DFT results

PBEsol run on Ti₂Co₃Ga (space group P3̄m1) finished: bulk modulus B = 195 GPa
r²SCAN run on CsMgTlCl₆ (112̄0) surface (space group P312), 13.3-Å-thick slab finished: surface energy σ = 0.17 J m-2
HSE06 run on Na₂ZrSe₃ (space group C2/m), Mg incorporated on the Na sublattice (site 1 of 3), substituted fraction x = 1/12 (remark: doubtful) finished: total spin moment per cell = 1 μB
PET-OMat-S (machine-learned potential) run on InBiSb₂Ga₂Te₉ (space group Cm) (remark: doubtful: it includes the strain energy of another functional's geometry) finished: heat of formation = -0.16 eV atom⁻¹
r²SCAN run on BaPd₂Ga (112̄0) surface (space group R3̄m), 13.1-Å-thick slab finished: theoretical energy gap = 0.00 eV
PBEsol run on Pt₄AgCu₅, (101) slab, ~8 Å thick ({501} of the parent tetragonal lattice), outermost Cu replaced by Ru finished: density of electronic states g(E) within roughly 0.2 eV on either side of the Fermi level = 0.939 states/eV per atom, spin polarisation of the electronic states near the Fermi level = -4.33 %, largest atomic spin magnetic moment = 0.394 μB
r2SCANh run on NaAgGa₂Se₄ (space group I4̄) finished: volume = 25.6 Å3/atom
vdW-DF2 run on V₂Fe₃Si (101̄0) surface (space group P6₃/mmc), 12.0-Å-thick slab (remark: doubtful: it includes the strain energy of another functional's geometry) finished: surface energy σ = 2.26 J m-2